Calculated properties

According to r2SCAN, a Bi-for-Si substitution in tetragonal Nb3Si2 (P4/mbm) (1-in-12 replacement) has a lattice constant a of 6.790 Å, a lattice constant c of 3.547 Å, a mean distance from the doped site to its 9 nearest neighbours of 2.802 Å and a change in volume per atom of 2.945 %.

According to HSE06, the (100) face of tetragonal FePtNi2 (I-4m2) (slab thickness = 5.4 Å) has a density of states within about 0.2 eV of the Fermi level of 0.332 states/eV per atom, a spin polarisation near the Fermi level of -19.82 % and a largest spin moment on one atom of 3.482 μB.

At the PBEsol level, the neutral N self-interstitial in orthorhombic MgZr3N (Cmcm) (supercell size: 30 atoms) shows a density of states within about 0.4 eV of the Fermi level of 0.625 states/eV per atom.

At the LDA level, monoclinic BaIrPtS2O4 (C2) (remark: doubtful: it includes the strain energy of another functional's geometry) shows a formation energy of -1.3 eV/atom.

At the LAK level, TlHgInBr3Cl3 (P1) (remark: doubtful: it includes the strain energy of another functional's geometry) shows an energy of mixing from TlHgInCl6 and TlHgInBr6 in the P312 structure of -9.468 meV/atom.

According to r2SCAN, the (001) face of tetragonal Sn3Sb2As (I4/mmm) (slab thickness = 17.9 Å) (remark: doubtful) has a density of states within about 0.2 eV of the Fermi level of 0.467 states/eV per atom.

At the BEEF-vdW level, a Ta-for-Y substitution in trigonal BaY2S3 (P-3m1) (1-in-8 replacement) (remark: doubtful: it includes the strain energy of another functional's geometry) shows a substitution energy of 4.2 eV.

According to PBEsol, the (010) face of orthorhombic ZrMoGe (Pnma) (slab thickness = 5.3 Å) has a surface energy of 2.5 J/m2.

At the r2SCAN level, the (110) face of cubic K2MnH6 (Fm-3m) (slab thickness = 8.6 Å) shows a largest spin moment on one atom of 2.568 μB.

According to r2SCAN, the (11-20) face of hexagonal LiCaSn (P-6m2) (slab thickness = 7.3 Å) has a surface energy of 0.8 J/m2.

At the HSE06 level, trigonal FrKAg2Te2 (P-3m1) shows a theoretical widest gap near the Fermi level of 1.247 eV and a theoretical gap between filled and empty levels of 1.247 eV.

According to DD-RSH-CAM, Se substituting for S (site 1 of 7) in Cd4Zn3S7 (Imm2) (7.14% Se) has a theoretical widest gap near the Fermi level of 2.677 eV and a theoretical gap between filled and empty levels of 2.677 eV.

According to HSE06+D3, a sheet of gamma-InSe (R3m) (1 layer) has a mean distance to the nearest neighbour of 2.641 Å, a height between the outermost atoms of 5.303 Å and a lattice constant a of 4.023 Å.

At the HSE06 level, V substituting for Zr in MgZrF6 (Fm-3m) (1 in 4) (remark: doubtful) shows a theoretical widest gap near the Fermi level of 3.478 eV.

According to PBEsol, Au substituting for Cu in Pt2CuAl (P4/mmm) (1 in 8) has a substitution energy of 0.7 eV.

According to r2SCAN, the (100) face of tetragonal AgSO4 (I-4) (slab thickness = 5.9 Å) has a surface energy of 0.2 J/m2.